According to transition-state theory on r²SCAN+rVV10, RuO4 adsorbed on a full inhibitor layer of trimethoxy(phenyl)silane (bound by SiPh(OMe)3 + H* → SiC8H11O2* + CH4O; 2.1 per nm²), less one molecule per cell, on a-SiO₂ (4.1 OH/nm²) (1.45 nm² cell) (remark: not checked against measurements; one patch of a glass that a learned potential made; the reference layer relaxed to a lower form; the slab has a lower form; with estimated vibrations) has a k_B T² d ln k_des/dT for molecular desorption at 250 °C of 0.48 eV, a log10 of the pre-exponential factor for molecular desorption in s⁻¹ at 250 °C of 15.4, a log10(k_des/s⁻¹) for molecular desorption at 150 °C of 9.6, a log10(k_des/s⁻¹) for molecular desorption at 250 °C of 10.8 and a log10(k_des/s⁻¹) for molecular desorption at 350 °C of 11.5.